{"formula": "CoNiSi4", "sg": "I41/amd", "case": "uniaxial [110] strain of -1.6%", "xc": "MACE-MPA-0 (machine-learned potential)", "energy relative to the unstrained cell [meV/atom]": 2.026, "uniaxial stress, positive in tension [GPa]": -3.061}
{"formula": "rutile GeO2", "sg": "P42/mnm", "case": "-1% biaxial strain in the (001) plane", "xc": "revPBE+D3", "energy relative to the unstrained cell [meV/atom]": 1.998, "mean in-plane stress, positive in tension [GPa]": -3.365}
{"formula": "Ge3Si5", "sg": "P3m1", "case": "biaxial ε_∥ = -2%, (0001) plane", "xc": "DFT-PBE", "energy relative to the unstrained cell [meV/atom]": 11.19, "mean in-plane stress, positive in tension [GPa]": -4.263}
{"formula": "BN", "case": "atomically thin sheet, under an in-plane biaxial strain of +1.5%", "xc": "GFN1-xTB (tight binding)", "energy relative to the unstrained cell [meV/atom]": 13.40, "mean in-plane stress, positive in tension [N/m]": 5.081}
{"formula": "HfO8Ti2Zr", "sg": "C222", "case": "uniaxial [001] strain of +2.4%", "xc": "DFT-PBEsol", "energy relative to the unstrained cell [meV/atom]": 3.081, "uniaxial stress, positive in tension [GPa]": 3.376}
{"formula": "AlAsGaSb", "sg": "R3m", "case": "sheared by +4.5% between the [1-100] and [11-20] axes", "xc": "DFT-PBEsol", "energy relative to the unstrained cell [meV/atom]": 6.223, "shear stress [GPa]": 1.724}
{"formula": "Ge7Si4Sn3", "sg": "R3m", "case": "biaxial ε_∥ = +1.6%, (0001) plane", "xc": "DFT-PBE", "energy relative to the unstrained cell [meV/atom]": 5.076, "mean in-plane stress, positive in tension [GPa]": 2.041}
{"formula": "CdIn2Se4", "sg": "I-42m", "case": "biaxial ε_∥ = -1.2%, (001) plane", "xc": "DFT-PBEsol", "energy relative to the unstrained cell [meV/atom]": 1.485, "mean in-plane stress, positive in tension [GPa]": -0.680}
{"formula": "PtS2Se2Sn", "case": "atomically thin sheet, uniaxial strain of +2% in the sheet plane, transverse to the shortest primitive vector, no Poisson relaxation", "xc": "MACE-MPA-0+D3(BJ) (machine-learned potential)", "energy relative to the unstrained cell [meV/atom]": 3.488, "uniaxial stress, positive in tension [N/m]": 1.427}
{"formula": "PdPtSi", "sg": "Pm", "case": "+2.25% biaxial (001) strain at constant perpendicular cell length", "xc": "SevenNet-l3i5 (machine-learned potential)", "energy relative to the unstrained cell [meV/atom]": 17.41, "mean in-plane stress, positive in tension [GPa]": 7.870}
{"formula": "InGa2ScN4", "sg": "P-42m", "case": "+1% uniaxial strain along [100]", "xc": "GFN1-xTB (tight binding)", "energy relative to the unstrained cell [meV/atom]": 0.292, "uniaxial stress, positive in tension [GPa]": 0.792}
{"formula": "SnSi2O6", "sg": "C2", "case": "-0.75% biaxial strain in the (001) plane", "xc": "CHGNet 0.3.0 (machine-learned potential)", "energy relative to the unstrained cell [meV/atom]": 0.155, "mean in-plane stress, positive in tension [GPa]": -0.204}
{"formula": "In2GaAlP4", "sg": "P-4m2", "case": "-1% biaxial strain in the (001) plane", "xc": "PET-OMat-S (machine-learned potential)", "energy relative to the unstrained cell [meV/atom]": 1.549, "mean in-plane stress, positive in tension [GPa]": -1.067}
{"formula": "beta-Ge3N4", "case": "biaxial ε_∥ = -1.5%, (0001) plane", "xc": "CHGNet 0.3.0+D3(BJ) (machine-learned potential)", "energy relative to the unstrained cell [meV/atom]": 4.747, "mean in-plane stress, positive in tension [GPa]": -4.195}
{"formula": "monoclinic O2Zr", "sg": "P21/c", "case": "biaxial ε_∥ = +1.6%, (010) plane", "xc": "DFT-PBEsol", "energy relative to the unstrained cell [meV/atom]": 4.456, "mean in-plane stress, positive in tension [GPa]": 4.119}
{"formula": "Al4Ir2NiRh", "sg": "P4mm", "case": "biaxial ε_∥ = +1.5%, (001) plane", "xc": "SevenNet-0 (machine-learned potential)", "energy relative to the unstrained cell [meV/atom]": 3.472, "mean in-plane stress, positive in tension [GPa]": 2.939}
{"formula": "HfTi5N6", "sg": "C2/m", "case": "-0.8% uniaxial strain along [100]", "xc": "MACE-MPA-0 (machine-learned potential)", "energy relative to the unstrained cell [meV/atom]": 0.788, "uniaxial stress, positive in tension [GPa]": -3.183}
{"formula": "CdZnSeTe", "sg": "R3m", "case": "-1.2% biaxial strain in the (10-10) plane", "xc": "DFT (LDA)", "energy relative to the unstrained cell [meV/atom]": 2.067, "mean in-plane stress, positive in tension [GPa]": -1.038}
{"formula": "Hf2TiS3Se3", "sg": "Cm", "case": "+1.5% biaxial strain in the (001) plane, other dimensions held", "xc": "rev-vdW-DF2", "energy relative to the unstrained cell [meV/atom]": 4.454, "mean in-plane stress, positive in tension [GPa]": 2.209}
{"formula": "MgZn3O4", "sg": "Cm", "case": "+1.5% biaxial strain in the (001) plane", "xc": "rigid-ion Morse (force field)", "energy relative to the unstrained cell [meV/atom]": 2.591, "mean in-plane stress, positive in tension [GPa]": 2.335}
{"formula": "GeN4SiSn", "sg": "Pm", "case": "sheared by +1.8% between the [010] and [001] axes", "xc": "PET-OMat-S (machine-learned potential)", "energy relative to the unstrained cell [meV/atom]": 0.473, "shear stress [GPa]": 0.730}
{"formula": "PtIr2Al6", "sg": "Pmmm", "case": "-1% biaxial strain in the (001) plane", "xc": "PET-OMAD-S (machine-learned potential)", "energy relative to the unstrained cell [meV/atom]": 3.932, "mean in-plane stress, positive in tension [GPa]": -3.811}
{"formula": "Mg3SeTe2", "sg": "P3m1", "case": "biaxial ε_∥ = +1%, (0001) plane", "xc": "DFT (LDA)", "energy relative to the unstrained cell [meV/atom]": 1.477, "mean in-plane stress, positive in tension [GPa]": 0.726}
{"formula": "Ni5CuAl6", "sg": "Cmmm", "case": "+1.2% shear strain between [001] and [100]", "xc": "EAM (force field)", "energy relative to the unstrained cell [meV/atom]": 0.381, "shear stress [GPa]": 0.760}
{"formula": "AlGaO6Sc2", "sg": "P-6m2", "case": "biaxial ε_∥ = +0.75%, (10-10) plane", "xc": "MACE-MPA-0 (machine-learned potential)", "energy relative to the unstrained cell [meV/atom]": 1.048, "mean in-plane stress, positive in tension [GPa]": 2.024}
{"formula": "Co6TaW", "sg": "P4/mmm", "case": "uniaxial [110] strain of -1.2%", "xc": "PET-OMat-S (machine-learned potential)", "energy relative to the unstrained cell [meV/atom]": 1.926, "uniaxial stress, positive in tension [GPa]": -4.431}
{"formula": "GeTe", "case": "atomically thin sheet, under an in-plane biaxial strain of -1%", "xc": "DFT-PBEsol", "energy relative to the unstrained cell [meV/atom]": 2.216, "mean in-plane stress, positive in tension [N/m]": -0.728}
{"formula": "α-Si3N4", "sg": "P31c", "case": "+0.75% biaxial strain in the (0001) plane", "xc": "DFT-PBE", "energy relative to the unstrained cell [meV/atom]": 1.684, "mean in-plane stress, positive in tension [GPa]": 3.507}
{"formula": "As4GaIn4P", "sg": "R3m", "case": "uniaxial [0001] strain of +1.2%", "xc": "DFT-PBEsol", "energy relative to the unstrained cell [meV/atom]": 1.141, "uniaxial stress, positive in tension [GPa]": 1.178}
{"formula": "S5Se3Sn4", "sg": "Cm", "case": "biaxial ε_∥ = +2.25%, (001) plane", "xc": "PET-MAD-S 1.6+D3(BJ) (machine-learned potential)", "energy relative to the unstrained cell [meV/atom]": 10.88, "mean in-plane stress, positive in tension [GPa]": 3.111}
{"formula": "NbO10Ta2V", "sg": "Pm", "case": "uniaxial [100] strain of +1%", "xc": "MACE-MPA-0 (machine-learned potential)", "energy relative to the unstrained cell [meV/atom]": 0.655, "uniaxial stress, positive in tension [GPa]": 1.434}
{"formula": "S3SeW2", "case": "atomically thin sheet, under an in-plane biaxial strain of +3%", "xc": "DFT-PBE", "energy relative to the unstrained cell [meV/atom]": 26.27, "mean in-plane stress, positive in tension [N/m]": 4.498}